Computed values

WGeSi(110) slab (I4mm), 4.6 Å thick film | rev-vdW-DF2 | work function φ: 4.8 eV
Pd₄Se₄Te₃S (P1) | PET-OMAD-S (machine-learned potential) | Voigt–Reuss–Hill shear modulus: 22.35 GPa | Hill-averaged Young's modulus: 61.75 GPa | maximum phonon frequency at Γ (simulation cell): 263.3 cm⁻¹ | ν_VRH: 0.381 | speed of sound (longitudinal, polycrystalline): 3.891 km s⁻¹ | shear sound speed (polycrystalline): 1.704 km s⁻¹
LiZrTa(101̄0) slab (P6₃/mmc), 4.1 Å thick film | optB88-vdW | work function φ: 2.6 eV
Ni₂TlSe₂(101) slab (I4/mmm), 7.3 Å thick film | r2SCAN (remark: doubtful: it includes the strain energy of another functional's geometry) | surface energy: 0.4 J m⁻²
Ga₃SbS₄(100) slab (I4/mmm), 10.8 Å thick film | PBEsol (remark: doubtful) | DOS within ~0.2 eV of E_F: 0.356 states/eV per atom
Co₂Ni₃Si₁₀ (C2/m), Fe substituting for Ni (Fe_Ni) (site 2 of 2), substitution level 1/6 | PBE | DOS within ~0.4 eV of E_F: 0.235 states/eV per atom
Lu2InAl2As (Amm2), (010) surface, 8.4 Å film | PBE+D3 | work function φ: 3.8 eV
Ta₂WN₃ (P6̄2m) | PET-MAD-S 1.6 (machine-learned potential) | heat of formation: -1.0 eV/atom
HfSn₃S₂Se₆ (P3m1), I substituting for Se (I_Se) (site 3 of 6), substitution level 1/18 | vdW-DF-C09 | calculated energy gap between occupied and unoccupied states: 0.000 eV
Bi₃SbTe₆ (Cm), nanosheet, 3-layer-thick film | PBEsol+D3 | harmonic mean of the directional hole effective masses: 0.887 mₑ
W₂CO(112̄0) slab (P3m1), 5.9 Å thick film | PET-OMAD-S (machine-learned potential) | surface energy: 1.4 J m⁻²
CrPAs (C2/m) | rVV10 | DOS within ~0.4 eV of E_F: 0.366 states/eV per atom
Ni₃P₂Cl₂(010) slab (C2/m), 4.7 Å thick film | optB88-vdW | DOS within ~0.2 eV of E_F: 0.811 states/eV per atom
InGa2SbBi2 (P3m1), Ge substituting for Ga (next to 4 Bi), 1 in 8 | PBEsol | DOS within ~0.4 eV of E_F: 0.153 states/eV per atom
TaNb₃AsP₃ (Cm) | PET-OMat-S (machine-learned potential) (remark: without LO-TO splitting) | ω_max(Γ): 405 cm⁻¹
SiGe15 (P3m1), neutral Ge vacancy (site 9 of 15), 48-atom cell, Ge-rich | PET-OMat-S (machine-learned potential) | formation energy E_f: 2.4 eV